First-principles data

compound	space group	system	method	partial charge on antimony from Bader analysis [e]	Sb site moment, m(Sb) [Bohr magnetons]	relaxation volume [Å³]	shortest antimony-aluminum distance [angstrom]
NbAl₃	I4/mmm	substitutional Sb on the Nb site (SbNb)	DFT (r2SCAN)	-1.82	0	15.2	2.73